formula	symmetry	case	theory	force from third-order IFCs as % of that from second-order IFCs at classical thermal displacements	percentage of the inverse lifetime of heat-carrying phonons due to four-phonon collisions	coherence contribution to lattice thermal conductivity in percent
Cu3Nb2O8	P-1, no. 2	T/K = 300	r2SCAN meta-GGA	16	15	12